Q: What does r2SCAN+rVV10 give for TaMoS3Te (space group P2/m)?
A: The mean layer spacing is 6.553 Å.

Task: estimate the r2SCAN+D3(BJ) result for 1T'-molybdenum ditelluride.
Answer: mean layer spacing 6.982 Å

Q: What does HSE06+D3 give for ScSbSe3 (space group P2_1/m)?
A: The mean layer spacing is 9.802 Å.

Q: What does rVV10 give for TiSnSe4 (space group C2/m)?
A: The mean layer spacing is 5.939 Å.

Q: What does HSE06+D3 give for Sn3PtS8 (space group P2/m)?
A: The mean layer spacing is 5.931 Å.

Task: estimate the r2SCAN+rVV10 result for Nb4GeSe8 (space group C2/m).
Answer: mean layer spacing 13.36 Å

Task: estimate the r2SCAN+D3(BJ) result for ordered InSbS1.5Te1.5 (space group Pm).
Answer: mean layer spacing 9.679 Å

Task: estimate the r2SCAN+D3(BJ) result for PdCuBr6 (space group C2/m).
Answer: mean layer spacing 5.391 Å

Task: estimate the HSE06+D3 result for Zr2TiS6 (space group C2/m).
Answer: mean layer spacing 5.959 Å

Q: What does r2SCAN+rVV10 give for Sn3Se3S (space group P2_1/m)?
A: The mean layer spacing is 8.747 Å.

Q: What does HSE06+D3 give for TiSn3S2Se6 (space group Cm)?
A: The mean layer spacing is 6.259 Å.

Task: estimate the r2SCAN+D3(BJ) result for TaSnS4 (space group P2_1/m).
Answer: mean layer spacing 5.868 Å